compound	symmetry	method	remark	magnetic moment [Bohr magnetons per atom]
In<sub>3</sub>Au<sub>5</sub>Rb<sub>2</sub>	C2/m	r2SCAN meta-GGA	-	0.00
Sn<sub>2</sub>Th<sub>3</sub>N<sub>2</sub>	C2/m	r²SCAN+rVV10	-	0.00
Ir<sub>3</sub>Y<sub>5</sub>	P6<sub>3</sub>/mcm	r2SCAN meta-GGA	-	0.00
Mn<sub>2</sub>FeTi<sub>3</sub>P<sub>6</sub>O<sub>24</sub>	R3	HSE06 hybrid DFT	-	0.39
Li2MnWO6	R3	r²SCAN+U	-	0.00
MgPdTe	F-43m	r2SCAN meta-GGA	-	0.00
Ta<sub>2</sub>BC	Cmcm	r2SCAN meta-GGA	-	0.00
Al<sub>4</sub>CoFe<sub>2</sub>	I4/mmm	r2SCAN meta-GGA	the magnetic order is undecided	0.00
(C6H16O2N2)(HI2O6)(IO3)	P21	r²SCAN+rVV10	-	0.00
Ga<sub>3</sub>Ti<sub>2</sub>Zr<sub>3</sub>	P6<sub>3</sub>/mcm	r2SCAN meta-GGA	the magnetic order is undecided	0.22
SrP<sub>2</sub>	Pna2<sub>1</sub>	r2SCAN meta-GGA	-	0.00
Co<sub>7</sub>Ti	Fm-3m	r2SCAN meta-GGA	-	1.32